Calculated properties

Crystal  Symmetry  Method  Fermi-level DOS projected onto Y 4d orbitals (per eV per Y atom)  Fermi-level DOS projected onto Ga 4s orbitals (per eV per Ga atom)  Fermi-level DOS projected onto Ga 4p orbitals (per eV per Ga atom)  Fermi-level DOS projected onto Si 3p orbitals (per eV per Si atom)
Ga2 Si3 Y3  Cmcm, #63  DFT (r2SCAN)  0.54  0.049  0.19  0.17